## Pt4CuAgGa2 (space group Cmmm, orthorhombic)
PET-OMat-S (machine-learned potential) results
shear modulus (VRH average): 41.67 GPa
Young's modulus (Voigt–Reuss–Hill average): 115.9 GPa
maximum zone-centre phonon frequency ω_max of the modelled cell: 207.8 cm-1
polycrystalline Poisson's ratio ν (Hill average): 0.391
polycrystalline longitudinal elastic wave velocity v_l: 3.931 km/s
transverse acoustic velocity v_T in polycrystalline form: 1.665 km/s

## Ag3PS4 (space group I-42m, tetragonal)
r2SCAN+SOC results
remark: doubtful: it includes the strain energy of another functional's geometry
enthalpy of formation: -0.27 eV/atom

## HfSeH2 (space group Pmn2_1, orthorhombic)
MACE-MPA-0 (machine-learned potential) results
volume per atom: 12.0 Å^3/atom

## Na3Li3TePo2 (space group Imm2, orthorhombic), +0.75% uniaxial strain along [001]
PBEsol+D3(BJ) results
volume per atom: 27.4 Å^3/atom